Formula & Space group & Case & Method & Remark & Surface energy γ [J/m^2] \\
\hline
tetragonal Fe$_4$Co$_3$(100) slab & I4/mmm, no. 139 & 4.2 Å film & DFT-PBEsol & - & 3.07 \\
Ag4Al & I4/m & (110) surface, 9.0 Å film & DFT-r2SCAN & - & 1.16 \\
tetragonal YCu$_2$Si$_2$(100) slab & I4/mmm, no. 139 & 5.9 Å film & DFT-HSE06 & doubtful: it includes the strain energy of another functional's geometry & 1.78 \\
monoclinic Li$_5$CuO$_4$(100) slab & C2/m, no. 12 & 4.5 Å film & DFT-r2SCAN & - & 1.68 \\
trigonal Na$_3$InCl$_6$(0001) slab & P$\bar{3}$1c, no. 163 & 12.4 Å film & DFT (LDA) & doubtful: it includes the strain energy of another functional's geometry & 0.14 \\
orthorhombic Mg$_5$Pt$_6$In(001) slab & Immm, no. 71 & 6.3 Å film & DFT-PBEsol & - & 1.64 \\
orthorhombic Ag$_5$Cu$_4$(010) slab & Fmmm, no. 69 & 6.1 Å film & DFT-HSE06 & doubtful: it includes the strain energy of another functional's geometry & 1.01 \\
orthorhombic SrMoO$_4$(100) slab & Cmcm, no. 63 & 3.8 Å film & SevenNet-l3i5 (machine-learned potential) & - & 0.28 \\
YBiO3 & R-3 & (0001) surface, 9.8 Å film & DFT-HSE06 & - & 0.86 \\
tetragonal ScFe$_4$Si$_2$(001) slab & P4$_2$/mnm, no. 136 & 7.4 Å film & DFT-PBEsol & - & 2.81 \\
YbPb3 & Pm-3m & (111) surface, 5.6 Å film & DFT-r2SCAN & - & 0.52 \\
GeS2 & Fdd2 & (010) surface, 20.7 Å film & DFT-r2SCAN & - & 0.30 \\
monoclinic Cu$_2$Ge$_3$O$_8$(100) slab & C2/m, no. 12 & 9.6 Å film & DFT-HSE06 & not the ground state & 0.55 \\
HgC4N2H4Br2 & C2/m & (100) surface, 17.9 Å film & SevenNet-0 (machine-learned potential) & - & 0.09 \\
monoclinic Ca$_2$Pd$_6$Ga(001) slab & C2/m, no. 12 & 5.9 Å film & DFT-r2SCAN & - & 1.00 \\
I$_3$K$_2$Rb(11$\bar{2}$0) surface & P$\bar{3}$m1 & thickness t = 12.6 Å & WC & doubtful: it includes the strain energy of another functional's geometry & 0.19 \\
Ni7Al & I4/mmm & (100) surface, 3.5 Å film & EAM (force field) & - & 2.10 \\
rhombohedral BaZrO$_3$(10$\bar{1}$0) slab & R$\bar{3}$c, no. 167 & 6.8 Å film & DFT-r2SCAN & - & 1.36 \\
tetragonal SrPd$_2$P$_4$(100) slab & I4/mmm, no. 139 & 3.4 Å film & DFT (LDA) & doubtful: it includes the strain energy of another functional's geometry & 1.06 \\
LaPdGe2 & Cmcm & (001) surface, 8.8 Å film & r²SCAN+D3(BJ) & - & 1.21 \\
monoclinic BaLaAgS$_3$(010) slab & P2$_1$/m, no. 11 & 4.2 Å film & vdW-DF2 & doubtful: it includes the strain energy of another functional's geometry & 0.51 \\
rhombohedral Ga$_4$BP$_5$(11$\bar{2}$0) slab & R3m, no. 160 & 7.4 Å film & DFT (LDA) & doubtful: it includes the strain energy of another functional's geometry & 0.89 \\
tetragonal MgAg$_2$GeO$_4$(100) slab & I$\bar{4}$, no. 82 & 10.0 Å film & DFT-HSE06 & doubtful: it includes the strain energy of another functional's geometry & 0.95 \\
tetragonal Ni$_3$AgAl$_4$(110) slab & P4/mmm, no. 123 & 10.2 Å film & r²SCAN+rVV10 & - & 1.77 \\